Crystal & Symmetry & Functional & Result & experiment \\
\hline
Cu$_{2}$CaAs$_{2}$ & #139 & DFT-r2SCAN & density 5.91 g/cm3; energy relative to competing phases 28 meV atom⁻¹; cohesive energy 3.68 eV atom⁻¹; Fermi-level density of states 0.34 per eV per atom & - \\
MoSr$_{3}$O$_{6}$ & #148 & DFT-r2SCAN & density 4.74 g/cm3; energy relative to competing phases 27 meV atom⁻¹; cohesive energy 5.64 eV atom⁻¹ & - \\
VNb$_{4}$MgO$_{12}$ & #1 & r2SCAN+U & density 4.87 g/cm3; energy relative to competing phases 65 meV atom⁻¹ & - \\
GaBeCuSe$_{3}$ & #8 & r2SCAN+rVV10 & density 5.26 g/cm3; energy relative to competing phases 25 meV atom⁻¹; cohesive energy 3.86 eV atom⁻¹ & - \\
InZr$_{3}$H$_{2}$ & #40 & DFT-r2SCAN & density 6.73 g/cm3; energy relative to competing phases 55 meV atom⁻¹; cohesive energy 4.47 eV atom⁻¹; Fermi-level density of states 0.71 per eV per atom & - \\
NbScC$_{2}$ & #166 & DFT-r2SCAN & density 5.71 g/cm3; energy relative to competing phases -39 meV atom⁻¹; cohesive energy 7.17 eV atom⁻¹; Fermi-level density of states 0.13 per eV per atom & - \\
Sr$_{2}$CuSe$_{3}$O$_{9}$ & #2 & r2SCAN+U & density 4.59 g/cm3; energy relative to competing phases 3 meV atom⁻¹ & - \\
Y5GaTe5 & C2/m & DFT-HSE06 & density 5.56 g/cm3; energy relative to competing phases 25 meV atom⁻¹ & - \\
Ti$_{2}$ScN & #166 & DFT-r2SCAN & density 4.27 g/cm3; energy relative to competing phases 147 meV atom⁻¹; cohesive energy 5.49 eV atom⁻¹; Fermi-level density of states 1.05 per eV per atom & - \\
N$_{2}$O (nitrous oxide) & #62 & optB86b-vdW & density 1.56 g/cm3; energy relative to competing phases 189 meV atom⁻¹ & N2O (solid, Pa-3): density = 1.605 g/cm³ (78 K) \\
Fe2Mo3O12 & Pbcn & r2SCAN+U+rVV10 & density 3.60 g/cm3; energy relative to competing phases 23 meV atom⁻¹ & - \\
Ta$_{2}$CoZn$_{2}$O$_{8}$ & #15 & DFT-r2SCAN & density 7.08 g/cm3; energy relative to competing phases 17 meV atom⁻¹; cohesive energy 5.88 eV atom⁻¹ & - \\